Simulation summary

r²SCAN gives Fr3OI [P63/mmc] (remark: doubtful) a hole mass (harmonic mean over directions) of 2.436 m_e.
MS1 predicts that TiSi3C4 [Pmm2] has a hole mass (harmonic mean over directions) of 1.100 m_e.
N12 gives Cd5S2Te3 [Imm2] a hole mass (harmonic mean over directions) of 0.420 m_e.
r²SCAN predicts that Ga4P2AsSb [Pmm2] (constrained to the Al4P2AsSb lattice) has a hole mass (harmonic mean over directions) of 0.160 m_e.
r²SCAN predicts that SrMgNI [P63mc] has a hole mass (harmonic mean over directions) of 0.547 m_e.
LDA gives Na2AgTlBr6 [R3] (remark: doubtful: the gap is so narrow that the bands may be inverted) a hole mass (harmonic mean over directions) of 1.289 m_e.
WC gives NaMgAsO4 [I-4] (remark: doubtful) a hole mass (harmonic mean over directions) of 7.672 m_e.
LDA (VWN) gives ordered Na1.5Li0.5Se [P-4m2] a hole mass (harmonic mean over directions) of 0.695 m_e.
PBEsol gives Cs5AuI4 [I4/mmm] a hole mass (harmonic mean over directions) of 1.255 m_e, a shear modulus (Hill average) of 4.44 GPa, a Young's modulus (Hill average) of 11.58 GPa, an elastic constant C11 of 15.76 GPa and an elastic constant C12 of 11.57 GPa.
LMBJ predicts that CsLi2P [R-3m] has a hole mass (harmonic mean over directions) of 0.646 m_e.
PBEsol+D3 gives MgZn4Se3Te2 [R3m] a hole mass (harmonic mean over directions) of 0.326 m_e.
HSE12 gives Ba3GeO5 [P-43m] (remark: doubtful) a hole mass (harmonic mean over directions) of 1.003 m_e.